DFT results

[r²SCAN+U] MnCrSnO6 (space group P42nm): vibrational free energy at 50 K = 76 meV per atom, vibrational free energy at 100 K = 76 meV per atom, vibrational free energy at 200 K = 70 meV per atom, vibrational free energy at 298 K = 57 meV per atom, vibrational free energy at 600 K = -14 meV per atom, vibrational free energy at 1000 K = -164 meV per atom
[r²SCAN] AlNb3O24P6 (space group R3): k²_max (thickness-shear mode) = 0.2 %, highest transverse thin-film piezoelectric coefficient e31,f = 0.17 C m⁻², largest energy harvesting figure of merit e31,f²/ε = 0.31 GPa